{"formula": "BN", "sg": "F-43m", "case": "vacancy of B next to interstitial H, charge -1, spin 1/2, about Cs symmetry, nucleus: B with 4 N at 1.49 to 1.60 Å, 3.06 Å from the atom with the most spin, mean of 2 alike", "xc": "PBEsol on HSE06 geometries", "isotropic ¹¹B hyperfine coupling a [MHz]": -3.27, "axial ¹¹B hyperfine coupling b (A∥ = a + 2b) [MHz]": 0.62, "quadrupole coupling eQVzz/h of ¹¹B [MHz]": -1.00, "net spin on the atom (in its Voronoi cell) [electrons]": 0.000}